First-principles data

Formula  Space group  System  Method  Remark  Result
gas-phase reaction MoO2Br2 + Si(OH)3(Si(OH)3) → MoO2(Si(OH)3)Br + SiBr(OH)3  -  second reactant: a molecular model of an oxygen vacancy, which is an Si-Si bond; surface modeled: silica  transition-state theory with Eckart tunneling on ωB97M-V//ωB97X-D3(BJ) (ωB97X-V for some structures)  not checked against measurements; another of the model's groups binds in the highest saddle, which may lie too low; a far lower saddle may exist; another path may be far faster  log10(k∞/cm³ molecule⁻¹ s⁻¹) at 100 °C -29.1; log10(k∞/cm³ molecule⁻¹ s⁻¹) at 200 °C -26.7; log10(k∞/cm³ molecule⁻¹ s⁻¹) at 300 °C -25.0; log10(k∞/cm³ molecule⁻¹ s⁻¹) at 400 °C -23.8
borophosphosilicate glass (BPSG) with 3 B and 2 P atoms per 14 Si atoms (Si28B6P4O75 cell)  -  reaction B-O + HBr → B-Br + H-O of one molecule with one B-O bond, 3-bond average, typical sites  PBE0-D3(BJ) on r2SCAN+rVV10 geometries  barely checked against measurements; the glass is a bond-switching model; probably about 0.2 eV too low, to judge by coupled cluster on molecules; at some sites the attacked bond doesn't fully break; at some sites a higher saddle may lie on the way  transition state energy ETS (referenced to the free gas and pristine glass) 1.50 eV; ETS − E(lowest state of the molecule beside the bond) 1.47 eV
ferroelectric orthorhombic HfO2  -  La_Hf–H_i center, charge -2, C1 symmetry, local vibrational mode: the highest of 3  RPBE at r2SCAN's lattice  -  vibrational frequency in the harmonic approximation 1479 1/cm
Re  P6_3/mmc, #194  freestanding 1.25-nm-diameter nanowire oriented along the [2-1-10] direction, 23 atoms/cell, 300 K, I ∥ wire axis  r2SCAN  not checked against measurements  ballistic conductance for a Fermi level shift of -0.2 eV 16.8 G₀; ballistic conductance for a Fermi level shift of -0.1 eV 16.0 G₀; ballistic conductance for a Fermi level shift of +0.1 eV 18.2 G₀; ballistic conductance for a Fermi level shift of +0.2 eV 16.9 G₀
the reaction Ni(CH2CHCH2)2* → Ni(CH2CHCH2)* + CH2CHCH2* on Al/Ni-terminated NiAl(110) precovered with 6.4 CH3 per nm²  -  0.94 nm² cell  harmonic transition-state theory on RPBE//rev-vdW-DF2  the barrier may be far too high, as the path may not begin at the reactant's lowest pose; the layer rearranges into a higher form than its reference, and a lower one may exist; may be too fast, as any rise to the separated fragments isn't counted; the reactant is unbound in this method, so this means little  lg(k_fwd/s⁻¹) at 200 °C -13.5; lg(k_fwd/s⁻¹) at 300 °C -9.1; lg(k_fwd/s⁻¹) at 400 °C -6.0
H_i near the interfaces of the HfO2/SiO2/Si(001) stack  -  2.0 Å into the amorphous HfO2 from interface 3, the second SiO2/HfO2 interface, bound to 1 oxygen atoms in charge +1, to 2 hafnium atoms in charge -1  HISS  one site in one model; shallow levels aren't counted; its depth differs with its charge  stable defect charge at EF − EV = 0, with EV that of Si 1 e; equilibrium charge state at EF = EC in Si -1 e
cubic O3Y2  Ia-3, #206  Si_Y–V_O center, charge 0, spin 1/2, on the Y site with 6 O at a mean 2.28 Å, about C1 symmetry, nucleus: O with 4 Y at 2.24 to 2.31 Å, 3.48 Å from the atom with the most spin  HSE06  this charge is never the stable one  ¹⁷O principal hyperfine coupling constant (smallest in magnitude) -7.95 MHz; ¹⁷O A-tensor eigenvalue of intermediate magnitude -8.06 MHz; ¹⁷O principal hyperfine coupling constant (largest in magnitude) -16.5 MHz; core-polarization contribution to the ¹⁷O isotropic hyperfine coupling constant 2.07 MHz
amorphous HfO2 on amorphous In2O3  -  In atom (bonded to 4 O at 2.02 to 2.34 Å and 1 N at 2.17 Å; bonded to the added N; 2.2 Å into the amorphous In2O3 from the interface) at an O vacancy with 2 N in place of 2 O beside it (charge +3; spin moment 1 μB; 1.0 Å into the amorphous In2O3 from the interface) in a stack  PBEsol ΔSCF on HSE06 geometries  atoms' shifts narrowly missed their lab check; one small model of the interface; the mean of any spin-split line; includes a wider rearrangement of the stack; an unsure alignment; atoms move off their sites; the defect has rebonded away from its first site  In 3d core-level shift relative to the same atom in the defect-free structure 0.24 eV